Calculated properties

r2SCAN predicts that orthorhombic B$_4$HfMg (Immm) has a ρ$_{calc}$ of 6.97 g/cc, a signed distance to the hull of all other phases (positive above) of 56 meV per atom, an energy of cohesion of 6.05 eV per atom and a DOS(E$_F$) of 0.19 per eV per atom.